First-principles data

AlMe2(OiPr) adsorbed on fluorinated monoclinic HfO2(001), with 7.6 bridging F per nm², 0.95 intact molecules per nm² by r2SCAN+rVV10 (remark: one of several forms of this termination; the surface is metastable, as it has a lower form) → shortest bond from adsorbate O to surface Hf 2.11 Å, shortest bond from adsorbate Al to surface O 1.87 Å, largest change in Al-O bond length on adsorption 0.165 Å, largest change in C-O bond length on adsorption 0.044 Å, largest change in Al-C bond length on adsorption 0.017 Å